First-principles data

DFT-PBE predicts that Cu2InGaO4 (P-3m1) (+2.4% isotropic strain within the (0001) plane) has a theoretical bandgap energy of 0.2 eV.

HSE06@PBE predicts that KNbS3 (R3m) (uniaxial ε_[0001] = +1.5%, ε⊥ = 0) has a theoretical bandgap energy of 1.5 eV.